Calculated properties

r2SCAN+rVV10 predicts that SnS2 (0001)/BaCO3 (001) has a work per unit area to separate the interface into two free surfaces of 0.24 J/m^2, a minimum atom–atom distance between film and substrate of 3.18 Å and an interfacial dipole of 0.86 eV.
r2SCAN+rVV10 predicts that Pbca ZnSb(001) on Pmn21 Cu2CdSiS4(010) has a work per unit area to separate the interface into two free surfaces of 0.59 J/m^2, a minimum atom–atom distance between film and substrate of 2.51 Å and an interfacial dipole of 0.18 eV.
r2SCAN+rVV10 gives Pm-3m Cu3Au(110) on R-3m RbHoSe2(10-14) (remark: this method failed a lab check: work of separation) a work per unit area to separate the interface into two free surfaces of 0.92 J/m^2.
r2SCAN+rVV10 gives NiAl (110)/LaCrO3 (100) (remark: this method failed a lab check: work of separation) a work per unit area to separate the interface into two free surfaces of 1.66 J/m^2.
r2SCAN+rVV10 predicts that Al3Sc (111)/MoSi2 (110) (molybdenum disilicide type) has a reversible work per unit area to separate the interface into two free surfaces of 2.90 J/m^2, a W_ad (capped at 2γ_metal) of 2.90 J/m^2, a wetting angle of 21 degrees and an equilibrium interfacial distance d_0 of 2.18 Å.
r2SCAN+rVV10 gives MoC (10-11)/Ta2Te3 (20-1) a work per unit area to separate the interface into two free surfaces of 1.16 J/m^2, a minimum atom–atom distance between film and substrate of 2.71 Å and a ΔΦ (MoC relative to Ta2Te3) of -0.77 eV.
r2SCAN+rVV10 predicts that Mo2N (100)/GeSe (100) (remark: this method failed a lab check: work of separation) has a work per unit area to separate the interface into two free surfaces of 1.53 J/m^2.
r2SCAN+rVV10 predicts that ε-GaSe (0001)/ZrSe2 (0001) has a work per unit area to separate the interface into two free surfaces of 0.29 J/m^2, a minimum atom–atom distance between film and substrate of 3.80 Å and an interfacial dipole of -0.12 eV.